Computed values

At the RPBE on PBEsol geometries level, substitutional Cr on the W site at the 1/2⟨111⟩ screw dislocation in cubic W (Im-3m, cubic) (b = 1/2⟨111⟩, line direction ⟨111⟩, defect spacing of 8.2 Å along the line) (remark: the same calculation in r2SCAN missed its lab check) shows an Eb to the dislocation, positive if attractive of 0.16 eV.
At the r2SCAN level, O_N at a c-type screw threading dislocation in hexagonal GaN (P63mc, hexagonal) (b = [0001], u = [0001], lowest-energy core of those found, linear defect density 1/(10.4 Å)) (remark: this method missed its lab check in Si) shows a defect–dislocation binding energy for q = +1, positive for attraction of 1.17 eV.